Simulation summary

interstitial H near the SiO2/GaN interfaces on both polar faces, 4.8 Å into the GaN from interface 2, the N face, (000-1), of GaN against SiO2, bonded to 1 N at charge +1, bonded to 3 Ga at charge -1 by TASK (remark: one site in one model; one charge is only metastable; the same calculation in HSE06 missed its lab check) -> E(+1/0) − EV, with EV of GaN 3.53 eV
nitrogen vacancy (V_N) in the vicinity of the Al2O3/GaN(0001) interface, 4.1 Å into the GaN from interface 1, the Ga face, (0001), of GaN against Al2O3, at a site bonded to 4 Ga by DFT-HSE06 (remark: one site in one model; this method missed its lab check) -> E(+3/+1) − EV, with EV of GaN 0.49 eV, trap level (+3/+1) below EC of GaN 2.72 eV, (+3/+1) charge transition level above the VBM of amorphous Al2O3 0.87 eV, (+3/+1) charge transition level below the CBM of amorphous Al2O3 4.56 eV, E(+1/0) − EV, with EV of GaN 2.95 eV, trap level (+1/0) below EC of GaN 0.26 eV